Computed values

1. Mg substituting for Ga near the a-HfO$_2$/a-InGa$_3$Zn$_2$O$_8$ interface, 0.5 Å into the amorphous InGa3Zn2O8 from interface 2, at a site bonded to 4 O: HSE06 (remark: one site in one model; involves a charge at which the stack's own anions bond to each other; this method missed its lab check) ε(+1/-1) − E$_{VBM}$, a-InGa$_3$Zn$_2$O$_8$ 1.42 eV, separation between the amorphous InGa$_3$Zn$_2$O$_8$ conduction-band edge and the +1/-1 trap level, E$_C$ − E$_t$ 1.44 eV, ε(+1/-1) − E$_{VBM}$, a-HfO$_2$ 1.33 eV, separation between the amorphous HfO$_2$ conduction-band edge and the +1/-1 trap level, E$_C$ − E$_t$ 4.22 eV
2. oxygen-vacancy–nitrogen complex near the interface of an amorphous Al$_2$O$_3$ film on amorphous InGa$_3$Zn$_2$O$_8$, 1.1 Å into the amorphous InGa3Zn2O8 from interface 1: HISS (remark: one site in one model; includes a wider rearrangement of the stack; an unsure charge correction; its depth differs with its charge; the same calculation in HSE06 missed its lab check) ε(+4/+3) − E$_{VBM}$, a-InGa$_3$Zn$_2$O$_8$ 1.99 eV